Computed values

[r²SCAN] tetragonal PdTh₂N₂ (I4/mmm): calculated band-gap energy = 0.52 eV
[r²SCAN] rhombohedral sodium hexafluoroniobate (NaNbF₆) (R-3): calculated band-gap energy = 6.25 eV
[r²SCAN] triclinic Ba₃Pd₄P₄ (P1): atomic volume = 26.4 Å³/atom
[our DFT code (PBEsol with a tuned U)] h⁺ in Al₂O₃ (corundum) at −2% and −2% strain: self-trapping energy = 0.544 eV, migration barrier = 0.539 eV, optical trap energy = 2.46 eV
[GGA-PBE] orthorhombic KBaPt (Cmcm): crystallographic density Dx = 4.89 g/cc, E_hull (compound itself excluded from the hull) = 103 meV atom⁻¹, energy of cohesion = 3.19 eV per atom, electronic DOS g(EF) = 0.52 per eV per atom
[r²SCAN] orthorhombic TaRuP (Pnma): crystallographic density Dx = 12.42 g/cc, E_hull (compound itself excluded from the hull) = -55 meV atom⁻¹, energy of cohesion = 6.70 eV per atom, electronic DOS g(EF) = 0.20 per eV per atom
[r²SCAN] rhombohedral NiIrGaGe (R3): atomic volume = 13.6 Å³/atom
[VASP (PBEsol)] H in Mo with 3000 ppm Ti at 150 °C and −0.8 GPa (remark: positive pressure is hydrostatic tension): binding energy at the trapping site = 0.205 eV
[HSE06+D3] trigonal ScInP₂S₆ (P-3): atomic volume = 22.6 Å³/atom
[r2SCAN+rVV10] tetragonal La₃Ni₄Ge₂Si₂ (I4/mmm): crystallographic density Dx = 7.01 g/cc, E_hull (compound itself excluded from the hull) = 64 meV atom⁻¹, energy of cohesion = 5.28 eV per atom, electronic DOS g(EF) = 0.90 per eV per atom
[r2SCAN+rVV10] orthorhombic GaAlAsI (Cmcm): formation energy = -0.40 eV per atom
[r2SCAN+rVV10] rhombohedral Zn₃BeS₄ (R3m): formation energy = -1.00 eV per atom
[r²SCAN] monoclinic KVO₂(SeO₃) (P2₁/c): electron self-trapping energy = 1.08 eV, electron polaron level depth (E_CBM − ε_pol) = 2.32 eV, V-centered electron polaron level depth = 2.32 eV
[r2SCAN+rVV10] tetragonal Hg₃In₂Ga₄S₁₂ (I-4): crystallographic density Dx = 5.01 g/cc, E_hull (compound itself excluded from the hull) = 22 meV atom⁻¹, energy of cohesion = 3.34 eV per atom
[r²SCAN] trigonal Tl₂PtF₆ (P-3m1): crystallographic density Dx = 8.13 g/cc, E_hull (compound itself excluded from the hull) = -73 meV atom⁻¹, energy of cohesion = 3.54 eV per atom
[r²SCAN] Ca2PbF8 (C2/m), (001) surface: energy of adsorption of CO using the density functional chosen for this attempt = -0.28 eV
[r2SCAN+rVV10] B2 ScPt (Pm-3m): calculated band-gap energy = 0.00 eV; vs expt.: band gap 0 eV (CsCl type, a metal, no gap)
[r2SCAN+rVV10] monoclinic Tl₈Sm₇InSe₁₆ (C2/m), no spin: crystallographic density Dx = 7.17 g/cc
[r²SCAN] cubic NbMnSb (F-43m): atomic volume = 18.8 Å³/atom
[r2SCAN+rVV10] triclinic CrUO₅(SeO₄) (P-1): magnetic moment = 0.00 μB/atom
[r²SCAN] monoclinic SrLaH₅ (C2/m): atomic volume = 13.3 Å³/atom
[our DFT code (r2SCAN)] AlN incorporating 4% GaN and 10^16.1 magnesium atoms per cm³, grown at 1100 °C with anion share 1 under a hydrogen pressure of 10^0 bar and subsequently heat-treated at 600 °C (remark: hydrogen from H2 or its compound with the anion, whichever gives it the lower chemical potential): Fermi level at room temperature = 0.277 eV, EA − EV = 0.305 eV
[optB86b-vdW] trigonal In₃Te₂Se₂ (P-3m1): energy cost of exfoliation per unit area (ΔE_exf) = 22.0 meV/Å²
[r2SCAN+rVV10] monoclinic CaYCuBr₆ (C2): magnetic moment = 0.00 μB/atom